DFT results

r2SCAN+rVV10 gives Bi2CdCs4 (space group P42/mnm) a D_calc of 4.69 g cm⁻³, an E_hull (compound itself excluded from the hull) of 79 meV per atom and an E_coh of 1.79 eV/atom. r2SCAN predicts that Mn4CoCuGa2 (space group Pmn21) has a D_calc of 7.42 g cm⁻³, an E_coh of 3.58 eV/atom and a DOS at EF of 0.43 per eV per atom. r2SCAN predicts that Lu2CaO4 (space group R-3m) has a D_calc of 8.23 g cm⁻³, an E_hull (compound itself excluded from the hull) of 63 meV per atom and an E_coh of 6.77 eV/atom. Measurements on Lu2CaO4 (CaFe2O4 type, Pnma) find a density of 8.09 g/cm³ (single crystal, X-ray diffraction). r2SCAN+rVV10 predicts that Hf5Ag3B (space group P63/mcm) has a D_calc of 12.40 g cm⁻³, an E_hull (compound itself excluded from the hull) of 162 meV per atom, an E_coh of 5.59 eV/atom and a DOS at EF of 1.03 per eV per atom. r2SCAN gives Ni5GdH3 (space group P31m) a D_calc of 8.34 g cm⁻³, an E_hull (compound itself excluded from the hull) of 105 meV per atom, an E_coh of 4.00 eV/atom and a DOS at EF of 0.55 per eV per atom. r2SCAN gives PdYGe (space group Imm2) a D_calc of 7.60 g cm⁻³, an E_hull (compound itself excluded from the hull) of 23 meV per atom, an E_coh of 5.06 eV/atom and a DOS at EF of 0.59 per eV per atom. r2SCAN predicts that rock-salt EuSe (space group Fm-3m) has a D_calc of 6.68 g cm⁻³, an E_hull (compound itself excluded from the hull) of -545 meV per atom, an E_coh of 4.69 eV/atom and a DOS at EF of 0.24 per eV per atom. Experiment gives it a density of 6.45 g/cm³ (halite) and a cohesive energy of 861.8 kJ/mol (atomisation enthalpy at 298.15 K, weighted average of three measurements, Knudsen effusion mass spectrometry). r2SCAN gives Al3Ti5Zr (space group P-6m2) a D_calc of 4.43 g cm⁻³, an E_hull (compound itself excluded from the hull) of 26 meV per atom, an E_coh of 4.77 eV/atom and a DOS at EF of 0.97 per eV per atom. r2SCAN+U predicts that Cs3CoO5 (space group Imma) has a D_calc of 3.77 g cm⁻³ and an E_hull (compound itself excluded from the hull) of 33 meV per atom. r2SCAN predicts that BaKSb (space group F-43m) has a D_calc of 3.53 g cm⁻³ and an E_coh of 2.79 eV/atom. r2SCAN gives Ti4Ba3F18 (space group R3) a D_calc of 4.35 g cm⁻³, an E_hull (compound itself excluded from the hull) of -8 meV per atom and an E_coh of 5.48 eV/atom. HSE06 gives NbSm2Na5O8 (space group C2/m) a D_calc of 4.83 g cm⁻³. r2SCAN+rVV10 gives Mn2BaGeTe (space group I4mm) a D_calc of 5.79 g cm⁻³, an E_hull (compound itself excluded from the hull) of 237 meV per atom and an E_coh of 3.88 eV/atom. r2SCAN predicts that Ca3SiH2 (space group Pnma) has a D_calc of 2.06 g cm⁻³, an E_hull (compound itself excluded from the hull) of 22 meV per atom and an E_coh of 3.18 eV/atom. PBE predicts that Pd5Ca (space group P6/mmm) has a D_calc of 8.60 g cm⁻³, an E_hull (compound itself excluded from the hull) of 4 meV per atom, an E_coh of 3.78 eV/atom and a DOS at EF of 0.96 per eV per atom. r2SCAN predicts that NaHS (space group P213) has a D_calc of 1.81 g cm⁻³, an E_hull (compound itself excluded from the hull) of 22 meV per atom and an E_coh of 2.91 eV/atom. As measured, NaHS (rhombohedral, R-3m) has a density of 1.79 g/cm³. r2SCAN+rVV10 predicts that Sb2C6PF9 (space group Pm) has a D_calc of 3.40 g cm⁻³, an E_hull (compound itself excluded from the hull) of 50 meV per atom, an E_coh of 5.16 eV/atom and a DOS at EF of 0.00 per eV per atom. PBE predicts that CoNa2GeO4 (space group Pc) has a D_calc of 3.63 g cm⁻³, an E_hull (compound itself excluded from the hull) of 64 meV per atom and an E_coh of 4.42 eV/atom. HSE06 gives Y4MnFe3O12 (space group P21/c) a D_calc of 5.71 g cm⁻³. r2SCAN+D4 gives PNH3F (space group P21/c) a D_calc of 1.69 g cm⁻³ and an E_hull (compound itself excluded from the hull) of 182 meV per atom. r2SCAN+U gives RuCrO4 (space group Cmmm) a D_calc of 5.93 g cm⁻³ and a DOS at EF of 0.34 per eV per atom. r2SCAN+U gives Al2Ga2Na2O7 (space group P1) (spin-unpolarized) a D_calc of 4.11 g cm⁻³. r2SCAN gives FeNaS2 (space group Cmce) a D_calc of 2.62 g cm⁻³, an E_hull (compound itself excluded from the hull) of 21 meV per atom and an E_coh of 3.80 eV/atom. r2SCAN+rVV10 predicts that TiSbTe2 (space group P-3m1) has a D_calc of 6.10 g cm⁻³, an E_hull (compound itself excluded from the hull) of 30 meV per atom, an E_coh of 3.77 eV/atom and a DOS at EF of 0.42 per eV per atom. r2SCAN predicts that Au4Sn5 (space group P63/mmc) has a D_calc of 10.70 g cm⁻³, an E_hull (compound itself excluded from the hull) of 21 meV per atom, an E_coh of 3.43 eV/atom and a DOS at EF of 0.38 per eV per atom. r2SCAN gives CoLa2O2S2 (space group P42/nmc) a D_calc of 5.45 g cm⁻³, an E_hull (compound itself excluded from the hull) of 62 meV per atom and an E_coh of 6.01 eV/atom. r2SCAN gives Ba2LaBiO6 (space group P21/c) a D_calc of 7.00 g cm⁻³, an E_hull (compound itself excluded from the hull) of -84 meV per atom and an E_coh of 5.33 eV/atom. r2SCAN predicts that VMnO3 (space group Cc) has a D_calc of 5.02 g cm⁻³, an E_hull (compound itself excluded from the hull) of 47 meV per atom, an E_coh of 5.64 eV/atom and a DOS at EF of 0.14 per eV per atom. r2SCAN+D4 gives Au2BrCl (space group I41md) a D_calc of 7.97 g cm⁻³ and an E_hull (compound itself excluded from the hull) of 9 meV per atom. r2SCAN predicts that Au6IBr3 (space group Cmcm) has a D_calc of 8.91 g cm⁻³, an E_hull (compound itself excluded from the hull) of 40 meV per atom and an E_coh of 2.66 eV/atom. PBE predicts that V3Cr2C2H4 (space group I4/mmm) (spin-unpolarized) has a D_calc of 5.57 g cm⁻³, an E_coh of 4.69 eV/atom and a DOS at EF of 0.66 per eV per atom. r2SCAN gives TlK (space group P-62m) a D_calc of 4.49 g cm⁻³, an E_hull (compound itself excluded from the hull) of 40 meV per atom, an E_coh of 1.61 eV/atom and a DOS at EF of 0.41 per eV per atom.